Simulation summary

Q: What does rev-vdW-DF2 give for the elementary step *NiI → *Ni + *I on the Al-terminated (100) surface of NiAl?
A: The stretched Ni-I bond length in the TS geometry (bond breaking) is 4.00 Å, the rigid-slab imaginary frequency at the first-order saddle point, given as a positive number is 13 cm⁻¹, the q_ads(TS), net Bader charge is -2.35 e and the ZPE correction to the forward barrier is -0.01 eV.